Computed values

CH2CH2I adsorbed on Ir(111) precovered with 1.9 (Cp) per nm², 1.61 nm² cell / RPBE//rev-vdW-DF2 (remark: the same calculation in rev-vdW-DF2 missed its lab check on clean surfaces; the layer has a lower arrangement that the search missed) / formation energy taking CH₄(g), HI(g) and H₂(g) as reference states: 2.29 eV
initially bare α-MoO3(010), after replacing 1.5 O per nm² by S, reaction O(surface) + H2S(g) → S(surface) + H2O(g), 1.29 nm² cell / HSE06//r2SCAN+rVV10 (remark: not checked against measurements; the slab may be too thin) / mean energy of reaction for building up this coverage from zero: -0.07 eV / mean ΔE_rxn from 0.8 nm⁻² up to this coverage: -0.08 eV
orthorhombic LiRh₃ [Imm2] / r2SCAN + spin-orbit coupling (remark: not checked against measurements) / ballistic conductance per unit area across the (001) plane: 1.01 ×10¹⁵ S/m² / ballistic conductance per unit area across the (100) plane: 1.38 ×10¹⁵ S/m² / ballistic conductance per unit area across the (010) plane: 0.768 ×10¹⁵ S/m² / ballistic conductance per unit area across the (110) plane: 1.36 ×10¹⁵ S/m² / ballistic conductance per unit area across the (101) plane: 1.30 ×10¹⁵ S/m² / ballistic conductance per unit area across the (011) plane: 0.997 ×10¹⁵ S/m²
bcc columbium, substitutional Mo (Mo_Nb) / RPBE (remark: the same calculation in PBEsol missed its lab check) / V_rel: -2.9 Å3 / dE_f/dε for biaxial strain in the (110) plane, tension positive: 15 meV/% / strain derivative of the defect formation energy under uniaxial tension along [100]: 9 meV/%